{"formula": "amorphous Si3N4 with 4.3 NH2 and 4.3 NH per nm²", "case": "reaction N-H* + MoO2(acac)2 → N-MoO2(acac)* + Hacac (MoO2(acac)2 = bis(acetylacetonato)dioxomolybdenum) at a full inhibitor layer of acetylacetone (enol) (bound by Hacac + NH2* → C5H7O2* + NH3; 3.4 per nm²), 1.16 nm² cell", "xc": "optB88-vdW//r2SCAN+rVV10", "remark": "not checked against measurements; from a constrained structure, not a true saddle; its edge-sharing tetrahedra may be unusually reactive; one patch of a glass that a learned potential made; the slab has a lower form", "transition-state energy (relative to the separated reactants) [eV]": 3.43, "shift of the transition-state energy by the inhibitor (inhibited less uninhibited surface, each at its best site) [eV]": 4.08}
{"formula": "amorphous HfO2 with 6.7 OH per nm²", "case": "reaction O-H* + Hf(NMe2)4 → O-Hf(NMe2)3* + HNMe2 (Hf(NMe2)4 = tetrakis(dimethylamido)hafnium) at a full inhibitor layer of iodoethane (bound by EtI → C2H5* + I*; 1.7 per nm²), less one molecule per cell,, 1.19 nm² cell", "xc": "r2SCAN+rVV10", "remark": "not checked against measurements; one patch of a glass that a learned potential made; other bonds change too", "transition-state energy (relative to the separated reactants) [eV]": -1.09, "activation barrier (from the adsorbed state) [eV]": 0.47, "shift of the transition-state energy by the inhibitor (inhibited less uninhibited surface, each at its best site) [eV]": 0.96, "reaction energy (from the separated reactants to the adsorbed products) [eV]": -2.28, "reaction energy (from the separated reactants to the separated products) [eV]": -1.39}
{"formula": "OH-terminated amorphous TiO2 (4.1 OH nm⁻²)", "case": "reaction O-H* + MoCl5 → O-MoCl4* + HCl at a full inhibitor layer of 3-hexyne (bound by hexyne + H* → C6H11*; 2.7 per nm²), slab cell with a surface area of 1.46 nm²", "xc": "optB88-vdW//r2SCAN+rVV10", "remark": "not checked against measurements; from a constrained structure, not a true saddle; one patch of a glass that a learned potential made", "transition-state energy (relative to the separated reactants) [eV]": -0.20, "activation barrier (from the adsorbed state) [eV]": 0.81, "shift of the transition-state energy by the inhibitor (inhibited less uninhibited surface, each at its best site) [eV]": 0.70}
{"formula": "bare Ru(0001)", "case": "reaction [C5H7O2]* + HfCp2Cl2 → Cl* + [C5H7O2]Hf(C5H5)2Cl* (HfCp2Cl2 = dichlorobis(cyclopentadienyl)hafnium) at a full inhibitor layer of acetylacetone (enol) (bound by Hacac → C5H7O2* + ½ H2; 2.5 per nm²), 1.57 nm² cell", "xc": "r2SCAN+rVV10", "remark": "not checked against measurements; an unconfirmed saddle", "transition-state energy (relative to the separated reactants) [eV]": 0.03, "activation barrier (from the adsorbed state) [eV]": 0.99}
{"formula": "amorphous Al2O3 with 7.2 OH per nm²", "case": "reaction O-H* + MoCl5 → O-MoCl4* + HCl at a full inhibitor layer of butylsilane (bound by SiH3(nBu) + H* → SiC4H11* + H2; 2.7 per nm²), 1.11 nm² cell", "xc": "r2SCAN+rVV10", "remark": "not checked against measurements; an unconfirmed saddle; one patch of a glass that a learned potential made; the slab has a lower form", "transition-state energy (relative to the separated reactants) [eV]": 0.21, "activation barrier (from the adsorbed state) [eV]": 1.27, "shift of the transition-state energy by the inhibitor (inhibited less uninhibited surface, each at its best site) [eV]": 1.53}
{"formula": "amorphous SiO2 with 4.1 OH per nm²", "case": "reaction [C5H9O2]* + Ru(tmm)(CO)3 → [C5H9O2]Ru(tmm)(CO)2* + CO (Ru(tmm)(CO)3 = tricarbonyl(trimethylenemethane)ruthenium) at a full inhibitor layer of pivalic acid (bound by tBuCOOH + OH* → C5H9O2* + H2O; 2.8 per nm²), 1.45 nm² cell", "xc": "HSE06-D3(BJ)//r2SCAN+rVV10", "remark": "not checked against measurements; an unconfirmed saddle; one patch of a glass that a learned potential made; the slab has a lower form", "transition-state energy (relative to the separated reactants) [eV]": 1.53, "activation barrier (from the adsorbed state) [eV]": 2.16}
{"formula": "bare α-MoO3(010)", "case": "ligand transfer O* + BBr3 → O-BBr2* + Br*, which hands Br to a top Mo atom (originally bonded to 6 O), 1.29 nm² cell", "xc": "HSE06-D3(BJ)//r2SCAN+rVV10", "remark": "not checked against measurements; a higher saddle may lie on the way; the saddle covers only a later part of the step; the slab may be too thin", "transition-state energy (relative to the separated reactants) [eV]": 0.17}
{"formula": "bare W(110) surface", "case": "reaction Mo(CO)6 → Mo(CO)5* + CO* at a full inhibitor layer of hexanethiol (bound by HexSH → C6H13S* + ½ H2; 6.1 per nm²), less one molecule per cell,, slab cell with a surface area of 1.48 nm²", "xc": "r2SCAN+rVV10", "remark": "not checked against measurements; a lower path may exist; the reference layer relaxed to a lower form; the top may be a constrained point on the way into the layer", "transition-state energy (relative to the separated reactants) [eV]": 2.49, "shift of the transition-state energy by the inhibitor (inhibited less uninhibited surface, each at its best site) [eV]": 8.09}
{"formula": "bare Cu(111)", "case": "reaction [C5H9O2]* + Ru(tmm)(CO)3 → [C5H9O2]Ru(tmm)(CO)2* + CO (Ru(tmm)(CO)3 = tricarbonyl(trimethylenemethane)ruthenium) at a full inhibitor layer of pivalic acid (bound by tBuCOOH → C5H9O2* + ½ H2; 3.4 per nm²), 1.48 nm² cell", "xc": "optB88-vdW//r2SCAN+rVV10", "remark": "not checked against measurements; a higher saddle may lie on the way; an unconfirmed saddle", "transition-state energy (relative to the separated reactants) [eV]": 2.26, "activation barrier (from the adsorbed state) [eV]": 2.87}
{"formula": "bare Mo(110) surface", "case": "reaction Ru(EtCp)2 → C14H17Ru* + H* (by C-H scission; Ru(EtCp)2 = bis(ethylcyclopentadienyl)ruthenium) at a full inhibitor layer of acetic acid (bound by AcOH → C2H3O* + O* + ½ H2; 3.9 per nm²), slab cell with a surface area of 1.54 nm²", "xc": "r2SCAN+rVV10", "remark": "not checked against measurements", "transition-state energy (relative to the separated reactants) [eV]": 0.72, "activation barrier (from the adsorbed state) [eV]": 1.75, "shift of the transition-state energy by the inhibitor (inhibited less uninhibited surface, each at its best site) [eV]": 3.81, "reaction energy (from the separated reactants to the adsorbed products) [eV]": -0.19}